Formula; Symmetry; Case; Theory; Calculated largest spacing between adjacent energy levels near the Fermi level [eV]; Calculated energy gap between occupied and unoccupied states [eV]
Cd3ZnSe3Te; #6; V_Se[0] center (site 1 of 3), cell size N_atoms = 32; B1WC; 2.064; 2.064